| formula | space group | functional | remark | result |
|---|---|---|---|---|
| trigonal KLaSrF6 | P3, No. 143 | HSE06 hybrid DFT | - | mean atomic volume 15.4 Å3/atom |
| tetragonal Ir2CdAl | P4/mmm, No. 123 | HSE06 hybrid DFT | - | density of states N(E) averaged over approximately EF ± 0.2 eV 0.221 states/eV per atom; average Fermi velocity 10.07 10⁵ m/s; G_VRH 101.0 GPa; Young's modulus (Voigt–Reuss–Hill average) 260.4 GPa; c11 340.5 GPa; c12 135.8 GPa |
| tetragonal CuZn2AlS4 | I-4, No. 82 | DFT (PBEsol) | - | lowest optical-branch frequency at the BZ center (negative for an imaginary mode) 88.70 1/cm; ε∞ (isotropic average) 6.508; polarization-averaged long-wavelength refractive index 2.551 |
| monoclinic Li2HgSiS2Se2 | C2, No. 5 | B3LYP+SOC | without LO-TO splitting | top zone-centre optical mode 499 1/cm |
| rhombohedral Mg2Al3InSe8 | R-3m, No. 166 | PET-OMAD-S (machine-learned potential) | - | G_VRH 25.06 GPa; Young's modulus (Voigt–Reuss–Hill average) 66.29 GPa; maximum phonon frequency at Γ (simulation cell) 351.4 1/cm; mixing energy relative to MgAl2Se4 and MgIn2Se4 in the Fd-3m structure 6.637 meV per atom; ν_VRH 0.323; longitudinal sound speed in the polycrystalline material 4.598 km s⁻¹ |
| cubic IrPtCuAl | F-43m, No. 216 | MACE-MPA-0 (machine-learned potential) | without LO-TO splitting | top zone-centre optical mode 274 1/cm |
| NdIr2 | Fd-3m | MS-B86bl | - | density of states N(E) averaged over approximately EF ± 0.4 eV 1.655 states/eV per atom; spin polarization near the Fermi level 63.74 %; maximum atom-resolved spin moment 2.920 μ_B |
| ZrIn2Ga | I4/mmm | PET-OMat-S (machine-learned potential) | - | mean atomic volume 20.9 Å3/atom |
| orthorhombic MnAu5 | Cmmm, No. 65 | HSE06 hybrid DFT | - | density of states N(E) averaged over approximately EF ± 0.2 eV 0.244 states/eV per atom; spin polarization near the Fermi level -9.16 %; maximum atom-resolved spin moment 4.619 μ_B |
| hexagonal PtAg3 | P6_3/mmc, No. 194 | HSE06 hybrid DFT | doubtful: it includes the strain energy of another functional's geometry | formation enthalpy -0.01 eV/atom |
| monoclinic Rh3Cu6In2Sn | C2/m, No. 12 | DFT-LDA | doubtful: it includes the strain energy of another functional's geometry | mixing energy relative to RhCu2In and RhCu2Sn in the P4/mmm structure -8.981 meV per atom |
| Ga4N3Sb | P3m1 | PET-MAD-S 1.6 (machine-learned potential) | - | mean atomic volume 15.3 Å3/atom |